DFT results

1. ZnTe (P3m1): rev-vdW-DF2 calculated minimum direct band gap 1.094 eV [measured: ZnTe (zincblende, F-43m): band gap = 2.3 eV]